r²SCAN run on CaTh4(AsO4)6 (C2) finished: ρ = 6.55 g/cm^3, energy above the convex hull of competing phases = -2 meV/atom, E_coh per atom = 5.67 eV per atom